We ran r2SCAN on a Ga atom (neighbours O at 1.83, 1.84 and 1.88 Å; H at 1.65 Å; nearest metal In at 3.02 Å; 1.65 Å from the defect) at an O vacancy holding one H (charge +1; as H on metal; the missing O was bonded to 2 In, 1 Ga and 1 Zn; nearest metals Ga at 1.8 Å, In at 2.2 Å, In at 2.6 Å, Zn at 3.6 Å and Zn at 3.7 Å) in low-density amorphous structure of InGaZnO4 at 5.53 grams per cubic centimetre (remark: such values missed their lab check; a learned potential made the glass; includes a lasting rearrangement of the glass) and found that its quadrupole coupling C_Q of ⁷¹Ga is 12.7 MHz and its field-gradient asymmetry η is 0.77.
We ran HSE06 on r²SCAN geometries on a Ga atom (with a share of the trapped electrons; neighbours O at 1.86, 1.87 and 1.89 Å; nearest metal Ga at 2.40 Å; 2.95 Å from the defect) at interstitial H (charge -1; as a hydroxyl; nearest metals Zn at 2.6 Å, In at 2.6 Å, In at 2.7 Å, Ga at 3.0 Å and Ga at 3.1 Å) in a-InGaZnO (In:Ga:Zn = 1:3:2) (remark: such values missed their lab check; a learned potential made the glass; metals trap two of the electrons, and in HSE06 such forms are almost never as stable as charge +1) and found that its quadrupole coupling C_Q of ⁷¹Ga is -17.5 MHz and its field-gradient asymmetry η is 0.60.
When a Ga atom (bonded to 4 O; to 5 O without the defect; 2.28 Å from the defect) at an O vacancy holding two H (charge 0; as two H on metals; the missing O was bonded to 2 In, 1 Ga and 1 Zn; nearest metals In at 2.1 Å, In at 2.1 Å, Ga at 2.3 Å, Zn at 2.8 Å and Ga at 3.3 Å) in a-InGaZnO (In:Ga:Zn = 3:1:2) is calculated with r2SCAN (remark: such values missed their lab check; a learned potential made the glass; includes a lasting rearrangement of the glass), the quadrupole coupling C_Q of ⁷¹Ga is 14.8 MHz and the field-gradient asymmetry η is 0.37.
When a Ga atom (bonded to 4 O at 1.81 to 1.90 Å) in amorphous In-Ga-Zn oxide (In:Ga:Zn = 5:1:6) (defect-free, quenched sample 1) is calculated with r²SCAN with semicore states (remark: such values missed their lab check; a learned potential made the glass), the quadrupole coupling C_Q of ⁷¹Ga is 21.7 MHz.